{"compound": "amorphous InGaZnO_x (In/Ga/Zn molar ratio 2/1/2)", "system": "O atom (bonded to 2 In and 1 Zn; 3.60 Å from the defect) at two interstitial H from a split H2 (charge 0; as one H on metal and a hydroxyl; the metals nearest to either H are In at 1.9 Å, Zn at 2.4 Å, Zn at 2.4 Å, Zn at 2.5 Å and Zn at 2.5 Å)", "method": "r2SCAN", "remark": "such values missed their lab check; a learned potential made the glass", "¹⁷O QCC (C_Q) [MHz]": 4.74, "EFG tensor asymmetry": 0.30}
{"compound": "F on O's site in amorphous InGaZnO4 of low density (5.53 g/cm³)", "system": "at an O site originally bonded to Ga at 1.81 Å, Ga at 1.90 Å, In at 2.14 Å", "method": "DD-PBE0", "remark": "a learned potential made the glass; not checked against measurements; one site in one model", "Fermi level, counted upwards from the conduction band minimum, at which the ion takes two electrons and parts into a neutral O vacancy and a distant ion (charge +1) [eV]": -0.15}